First-principles data

When a neutral interstitial hydrogen atom (Hᵢ) in Ti₄Pt₃ (R-3, No. 148) (28-atom host supercell, Ti-rich regime) is calculated with optPBE-vdW (remark: doubtful: it includes the strain energy of another functional's geometry), the E_f is 0.39 eV.

When a substitutional lead impurity at the aluminum site (Pb_Al) (next to 5 Al, 4 Co and 1 Sc) in ScCo₄Al₈ (Immm, No. 71) (on 1 of 16 sublattice sites) is calculated with DFT (LDA) (remark: doubtful: it includes the strain energy of another functional's geometry), the energy of substitution is 1.81 eV.

We ran vdW-DF3-opt2 on a (0001)-oriented film of Mg₂CuAl (~13 Å thick, indexed on the ordered crystal's axes, outermost Mg replaced by Ca) and found that its work function is 2.92 eV.

When a substitutional lithium impurity at the aluminum site (Li_Al) in CsCl-type cobalt aluminide (on 1 of 16 sublattice sites) is calculated with DFT (LDA), the DOS near E_F (about ±0.4 eV) is 0.395 states/eV per atom.

Experiment gives undoped SrTiO3 (cubic perovskite, Pm-3m) a band gap of 3.2 eV. We ran DFT-r2SCAN on a substitutional barium impurity at the strontium site (Ba_Sr) in strontium titanate (R-3c, No. 167) (on 1 of 8 sublattice sites) (remark: doubtful) and found that its calculated width of the largest electronic gap close to E_F is 2.248 eV and its calculated energy gap between occupied and unoccupied states is 2.248 eV.

When a substitutional antimony impurity at the sulfur site (Sb_S) (site 2 of 6) in ZrSnPtS₆ (P3m1, No. 156) (on 1 of 24 sublattice sites) is calculated with N12 (remark: doubtful), the total magnetization of the cell is 0.308 μB and the highest spin magnetic moment among all atomic sites is 0.058 μB.

We ran DFT-HSE06 on SrAgZn₂In (Imm2, No. 44) and found that its calculated band gap is 0.00 eV.

We ran DFT-r2SCAN on a neutral carbon-site vacancy (V_C) in Nb₃AlC (Cmcm, No. 63) (pure-element reservoirs, 30-atom supercell) and found that its E_f is 2.58 eV.

When MgB2C2 (Pnnm) is calculated with DFT-HSE06, the calculated width of the largest electronic gap close to E_F is 2.252 eV and the calculated energy gap between occupied and unoccupied states is 2.252 eV.

We ran DFT-HSE06 on an AgBiSF₂(110) slab (Cmcm, No. 63) (slab thickness = 11.0 Å) and found that its mean distance to the closest neighbouring atom is 2.286 Å, its slab thickness d between the centres of the outermost atoms is 9.989 Å and its closest atom–atom distance is 2.173 Å.

When Al substituting for Ni (next to 1 Co, 1 Ge, 7 Ni and 4 Si) in CoNi7Si2Ge2 (Pm) (1 in 14) is calculated with DFT-PBEsol, the DOS near E_F (about ±0.4 eV) is 0.476 states/eV per atom.

We ran OFR2 on Ta₃WC₃ (R3m, No. 160) and found that its DOS near E_F (about ±0.4 eV) is 0.399 states/eV per atom.